Calculated properties

formula	case	method	zero-point vibrational energy (ZPVE) correction to the barrier height, measured from the adsorbed state [eV]	zero-point correction to ETS, with the separated reactants as the zero of energy [eV]	zero-point energy correction to the adsorption energy before reaction [eV]	zero-point vibrational energy (ZPVE) correction to the reaction energy of the product relative to the separated reactants [eV]
2×1-reconstructed Si(001), otherwise H-terminated	reaction SiH3CH3(g) → SiH2CH3* + H* (dissociative adsorption) at the two atoms of one dimer (bare Si and bare Si), cell cross-section 2.36 nm² parallel to the surface	r2SCAN+rVV10	-0.01	0.02	0.03	0.05